{"formula": "HfAgZn", "case": "(100) film, ~8 Å thick, indexed on the ordered crystal's axes, outermost Ag replaced by Pd", "xc": "vdW-DF2", "density of states within about 0.2 eV of the Fermi energy [states/eV per atom]": 0.746}
{"formula": "monoclinic Si2CGe", "sg": "C2/m, No. 12", "case": "(010) face, film thickness 3.5 Å", "xc": "LDA", "density of states within about 0.2 eV of the Fermi energy [states/eV per atom]": 0.063}
{"formula": "tetragonal V4W3Mn", "sg": "P4/mmm, No. 123", "xc": "r2SCAN", "density of states within about 0.2 eV of the Fermi energy [states/eV per atom]": 0.585}
{"formula": "trigonal La6Co2Ni", "sg": "P-31m, No. 162", "case": "(10-10) face, film thickness 11.9 Å", "xc": "AM05", "density of states within about 0.2 eV of the Fermi energy [states/eV per atom]": 1.130}